Simulation summary

NiPdCu4Zn6 (I4/mmm); DFT-HSE06; formation energy: -0.22 eV atom⁻¹
Fe3GaN (Cmcm), +1.5% isotropic strain within the (001) plane; LDA (VWN); total magnetic moment per atom: 0.99 Bohr magnetons per atom
ScCr2AlO6 (R3); DFT-HSE06; a-axis lattice constant: 5.008 Å; c-axis lattice parameter: 13.56 Å; density ρ: 4.599 g/cm^3; mean distance to the closest neighbouring atom: 1.941 Å
Zr3PO (R3), R3 atomic arrangement with 62% mixed pairs; SevenNet-l3i5 (machine-learned potential); cell volume per atom: 17.7 Å³/atom
CdHgZn3Se5 (Imm2), +1% biaxial strain in the (001) plane; DFT-r2SCAN; hole effective mass (harmonic mean over directions): 0.218 mₑ; strain energy E_s: 0.701 meV/atom; average in-plane stress (tensile positive): 0.582 GPa
Ti3Ni3PtBi4 (Cm); GW (G₀W₀@r2SCAN); calculated direct gap E_g,dir: 1.071 eV
Cu2SiSe3 (Cm), Cm atomic arrangement with 56% mixed pairs; AM05 (remark: doubtful: it includes the strain energy of another functional's geometry); total energy with respect to the Imm2-ordered phase: -0.011 meV/atom
C10H10O2S2 (C2/c), +0.75% biaxial strain in the (010) plane; r2SCAN+rVV10 (remark: doubtful); hole effective mass (harmonic mean over directions): 3.353 mₑ
NiCu3Ru5 (Imm2); MACE-MPA-0 (machine-learned potential); cell volume per atom: 12.9 Å³/atom
PtPd2Tl (P4/mmm), +1.6% isotropic strain within the (001) plane; DFT-r2SCAN; average DOS within approximately ±0.2 eV of the Fermi level: 0.727 states/eV per atom; average v_F: 3.816 10⁵ m/s; strain energy E_s: 2.620 meV/atom; average in-plane stress (tensile positive): 1.632 GPa
CoSe (P42/mmc); DFT-PBEsol; calculated E_gap: 0.00 eV
LaNiO6Br (P312), moments aligned ↑↑↓; revPBE0; calculated E_gap: 2.87 eV
Cd4SnSiO8 (P2/m), pressurized to 3 GPa; LAK; electron band mass: 0.21 mₑ
PbBe3S3Se (Pmm2); DFT-PBEsol (remark: without LO-TO splitting); highest phonon wavenumber at q = 0 (without LO–TO splitting): 597 cm-1
LaMn3O4 (Pm-3n); HSEsol; cell volume per atom: 12.9 Å³/atom
InSe, sheet, uniaxial strain ε_xx = +0.8%, x ∥ shortest lattice vector; GLLB-SC (remark: doubtful); hole effective mass (harmonic mean over directions): 4.046 mₑ
TaNiGa2 (P4/mmm); DFT-PBEsol; C33: 269.5 GPa; C44: 102.3 GPa; Poisson's ratio (Voigt–Reuss–Hill average): 0.302; longitudinal wave speed c_L in a polycrystal: 5.067 km/s; polycrystalline transverse sound velocity: 2.700 km/s; elastic-constant Debye temperature T_D: 371.3 K
Na2TlScCl6 (P4/mmm); DFT-PBEsol; formation energy: -1.50 eV atom⁻¹
Fe5Ga2Si (I4/mmm), +1.5% isotropic strain within the (001) plane; DFT-PBEsol; cell volume per atom: 11.1 Å³/atom
SrMnWO6 (P312); DFT-PBEsol (remark: without LO-TO splitting); highest phonon wavenumber at q = 0 (without LO–TO splitting): 785 cm-1
Bi3SbTe3 (P21/m); DFT-PBEsol (remark: doubtful: the gap is so narrow that the bands may be inverted); electron band mass: 0.08 mₑ
Cd2Sn2HgTe5 (P-1); PET-OMAD-S (machine-learned potential); cell volume per atom: 28.3 Å³/atom
In2Te (Fmm2); DFT (LDA); cell volume per atom: 29.6 Å³/atom
NiTi2Te4 (C2/m); vdW-DF-C09; formation energy: -0.55 eV atom⁻¹
CrFe (Pmma); PET-OMat-S (machine-learned potential); min. optical phonon freq. at Γ (imag. as negative): -27.81 cm-1
BaSrNi2Zn2Ge4 (C222); DFT-HSE06; average DOS within approximately ±0.2 eV of the Fermi level: 0.356 states/eV per atom
Na2Li2SeTe (P4mm); SevenNet-0 (machine-learned potential); cell volume per atom: 22.8 Å³/atom
SnPtS2Te2 (P2/m), -2.4% biaxial strain in the (001) plane; rev-vdW-DF2; longest Pt–X distance (X = first-shell neighbor): 2.704 Å; perpendicular strain ε_⊥ along the (001) normal: 1.803 %
CsRbNaYCl6 (F-43m), -2.4% isotropic strain within the (001) plane; MACE-MPA-0 (machine-learned potential); cell volume per atom: 30.8 Å³/atom
Lu2Mn2O3Se2 (I4/mmm), fixed Lu2Fe2O3Se2 cell; DFT-PBEsol; mean distance to the closest neighbouring atom: 2.196 Å; avg. NN distance at the Mn site (2 neighbors): 1.899 Å
GaBiSe2Te (P3m1); PBEsol+D3(BJ); average DOS within approximately ±0.2 eV of the Fermi level: 0.080 states/eV per atom
TaTi2Mo3 (I4/mmm); DFT-HSE06; calculated E_gap: 0.00 eV